Si(111), with one Br on each top Si atom, etch step (*Si)3SiBr + HF(g) → (*Si)3SiF + HBr(g) (HF replacing Br), 1.15 nm² cell | r2SCAN+rVV10 (remark: not checked against measurements) | adsorption energy before reaction (negative if bound): -0.21 eV | reaction energy (from the separated reactants to the separated products): -0.20 eV | reaction energy (from the separated reactants to the adsorbed products, before desorption): -0.45 eV | desorption energy of the gaseous product: 0.25 eV
α-cristobalite SiO2(101) with 4.9 F per nm², etch step (*O)2SiF2 + COF2(g) → (*O)SiF3 + *OCOF (COF2 breaking the Si-O back bond; once the site has reacted with 1 HF), 1.63 nm² cell | RPBE//r2SCAN+rVV10 (remark: not checked against measurements) | adsorption energy before reaction (negative if bound): 0.21 eV | reaction energy (from the separated reactants to the product): 0.71 eV | reaction energy (from the separated reactants to the product, at the best site found): 0.31 eV